r2SCAN meta-GGA predicts that C on O's site in tetragonal PbTiO3 (P4mm) (on the 2c site with 2 Ti neighbours at a mean 1.97 Å) has a shortest C–O separation, defect charge +6 of 1.28 angstrom and a displacement of C from the lattice site in charge state +6 of 2.28 angstrom.